Zr4C3N (No. 221) by r2SCAN => magnetization M 0.00 Bohr magnetons per atom